[PBEsol] NiVO4 (nickel vanadium oxide) in No. 74, -2.4% biaxial strain in the (001) plane: DOS near EF (about ±0.4 eV) = 0.423 states/eV per atom, spin polarization around the Fermi energy = 6.95 %, largest single-site spin moment (m_max) = 0.219 μ_B
[HSE06] Ba-Hg compound BaHg2 in No. 74: DOS near EF (about ±0.4 eV) = 0.639 states/eV per atom, Hill-averaged shear modulus GH = 6.62 GPa, Hill-averaged Young's modulus = 18.03 GPa, Voigt-Reuss-Hill Poisson ratio ν_VRH = 0.362, polycrystalline longitudinal sound velocity = 1.812 km/s, speed of sound (shear waves, polycrystal) = 0.842 km/s
[LAK] TiTa2Mo in Pm-3m: DOS near EF (about ±0.4 eV) = 1.269 states/eV per atom
[PBEsol] Ba2CoB2O6 in No. 166 (remark: doubtful: the average over energy may be far from the value at the Fermi level itself, and can even change the other way): DOS near EF (about ±0.4 eV) = 0.337 states/eV per atom